First-principles data

Within r2SCAN, Li2CaHfF8 in #82 is found to have a bulk modulus K of 83 GPa.